Calculated properties

Task: estimate the r2SCAN result for yuanjiangite (AuSn) (+2.4% biaxial strain in the (0001) plane).
Answer: D(E) averaged from about 0.2 eV below to about 0.2 eV above EF 0.326 states/eV per atom, mean Fermi speed 11.84 10⁵ m/s and average of the two in-plane principal stresses (tension taken as positive) 3.432 GPa

Task: estimate the HSE12s+SOC result for CuLi in Pm-3m.
Answer: D(E) averaged from about 0.2 eV below to about 0.2 eV above EF 0.258 states/eV per atom

Task: estimate the HSE06 result for ZrVCSi in P-3m1.
Answer: D(E) averaged from about 0.2 eV below to about 0.2 eV above EF 0.310 states/eV per atom

Q: What does mTASK give for Ti2SSe3 in Pm?
A: The D(E) averaged from about 0.2 eV below to about 0.2 eV above EF is 0.056 states/eV per atom.

Q: What does SOGGA give for HfTiTaSn in P4mm?
A: The D(E) averaged from about 0.2 eV below to about 0.2 eV above EF is 0.666 states/eV per atom and the mean Fermi speed is 3.774 10⁵ m/s.

Task: estimate the LDA+SOC result for ZrWSe3Te in P3m1 (at 4 GPa).
Answer: D(E) averaged from about 0.2 eV below to about 0.2 eV above EF 0.535 states/eV per atom

Q: What does SOGGA give for Ge2Sn5C in Pmm2?
A: The D(E) averaged from about 0.2 eV below to about 0.2 eV above EF is 0.228 states/eV per atom.

Task: estimate the EV93 result for TaPt2Cu in Pmmm.
Answer: D(E) averaged from about 0.2 eV below to about 0.2 eV above EF 0.462 states/eV per atom and mean Fermi speed 5.928 10⁵ m/s

Q: What does LDA give for CuInSn in P4/nmm?
A: The D(E) averaged from about 0.2 eV below to about 0.2 eV above EF is 0.391 states/eV per atom.

Q: What does MS1 give for BaIn2Ga2 in I4/mmm (at 2 GPa)?
A: The D(E) averaged from about 0.2 eV below to about 0.2 eV above EF is 0.225 states/eV per atom.

Q: What does HSE06 give for In4SnS3 in I4/mmm?
A: The D(E) averaged from about 0.2 eV below to about 0.2 eV above EF is 0.228 states/eV per atom.

Task: estimate the LDA result for Hf2TaC2N in I4mm.
Answer: D(E) averaged from about 0.2 eV below to about 0.2 eV above EF 0.262 states/eV per atom

Q: What does r2SCAN give for TiCr3 in Immm?
A: The D(E) averaged from about 0.2 eV below to about 0.2 eV above EF is 0.816 states/eV per atom and the mean Fermi speed is 3.440 10⁵ m/s.

Q: What does r2SCAN+SOC give for Ca2Ag in I4/mcm?
A: The D(E) averaged from about 0.2 eV below to about 0.2 eV above EF is 0.719 states/eV per atom.

Task: estimate the WC result for HfV2Al4 in I4/mmm.
Answer: D(E) averaged from about 0.2 eV below to about 0.2 eV above EF 0.495 states/eV per atom

Task: estimate the HISS result for WCoAl5 in P4/mmm.
Answer: D(E) averaged from about 0.2 eV below to about 0.2 eV above EF 0.480 states/eV per atom, elastic tensor component C11 92.88 GPa, elastic tensor component C12 237.9 GPa, elastic tensor component C13 120.2 GPa, elastic tensor component C33 263.9 GPa and elastic tensor component C44 87.21 GPa

Q: What does LAK give for AuInSe2 in R3m (on the lattice of TlInSe2)?
A: The D(E) averaged from about 0.2 eV below to about 0.2 eV above EF is 0.324 states/eV per atom and the mean Fermi speed is 4.299 10⁵ m/s.

Task: estimate the HISS result for CrCo5 in P-62m (on the lattice of CrIr5).
Answer: D(E) averaged from about 0.2 eV below to about 0.2 eV above EF 0.264 states/eV per atom, spin polarization near the Fermi level 36.55 % and max. atomic spin moment ms 3.855 μ_B

Q: What does HSE06 give for Zn4SnSb in P4/mmm (remark: doubtful)?
A: The D(E) averaged from about 0.2 eV below to about 0.2 eV above EF is 0.247 states/eV per atom.

Task: estimate the LDA result for TiCuAl2 in P4/mmm.
Answer: D(E) averaged from about 0.2 eV below to about 0.2 eV above EF 0.451 states/eV per atom and mean Fermi speed 4.616 10⁵ m/s

Task: estimate the r2SCAN result for Sc6O in P-31m (-1.5% uniaxial strain along [0001]).
Answer: D(E) averaged from about 0.2 eV below to about 0.2 eV above EF 1.407 states/eV per atom, E(ε) − E(0) 1.656 meV/atom and uniaxial tensile stress (negative in compression) -1.824 GPa

Task: estimate the rSCAN result for D022 TaAl3 in I4/mmm (+0.75% shear strain between [100] and [001]).
Answer: D(E) averaged from about 0.2 eV below to about 0.2 eV above EF 0.149 states/eV per atom, E(ε) − E(0) 0.311 meV/atom and shearing stress 0.849 GPa

Q: What does r2SCAN+SOC give for WV3C4 in Pmm2?
A: The D(E) averaged from about 0.2 eV below to about 0.2 eV above EF is 0.847 states/eV per atom.

Task: estimate the rev-vdW-DF2 result for Ta3Ru in Fm-3m.
Answer: D(E) averaged from about 0.2 eV below to about 0.2 eV above EF 0.609 states/eV per atom and mean Fermi speed 5.067 10⁵ m/s

Task: estimate the rev-vdW-DF2 result for chromium monoboride in Cmcm (+2.4% shear strain between [100] and [010]).
Answer: D(E) averaged from about 0.2 eV below to about 0.2 eV above EF 0.684 states/eV per atom, mean Fermi speed 3.308 10⁵ m/s, E(ε) − E(0) 3.226 meV/atom and shearing stress 5.213 GPa

Task: estimate the optB88-vdW result for Sr2ZnGa3 in Pmm2.
Answer: D(E) averaged from about 0.2 eV below to about 0.2 eV above EF 0.649 states/eV per atom

Task: estimate the r2SCAN+rVV10 result for Ti3MoGa2 in P4/mmm.
Answer: D(E) averaged from about 0.2 eV below to about 0.2 eV above EF 0.533 states/eV per atom

Task: estimate the HSE06 result for MnPbAl2 in I4/mmm.
Answer: D(E) averaged from about 0.2 eV below to about 0.2 eV above EF 0.392 states/eV per atom, spin polarization near the Fermi level -7.66 % and max. atomic spin moment ms 4.422 μ_B

Q: What does vdW-DF-C09 give for MgRuGa in Pmmm (+2.4% biaxial strain in the (100) plane)?
A: The D(E) averaged from about 0.2 eV below to about 0.2 eV above EF is 0.697 states/eV per atom, the mean Fermi speed is 4.072 10⁵ m/s, the E(ε) − E(0) is 9.299 meV/atom and the average of the two in-plane principal stresses (tension taken as positive) is 3.003 GPa.

Q: What does PBEsol give for Ni3Sb in P63/mmc?
A: The D(E) averaged from about 0.2 eV below to about 0.2 eV above EF is 0.780 states/eV per atom.

Task: estimate the r2SCAN result for MnZnGe in P4/nmm (remark: not the ground state).
Answer: D(E) averaged from about 0.2 eV below to about 0.2 eV above EF 0.413 states/eV per atom, spin polarization near the Fermi level -7.51 % and max. atomic spin moment ms 3.463 μ_B

Task: estimate the MS2 result for InTiGa2 in P4/mmm.
Answer: D(E) averaged from about 0.2 eV below to about 0.2 eV above EF 0.568 states/eV per atom and mean Fermi speed 5.461 10⁵ m/s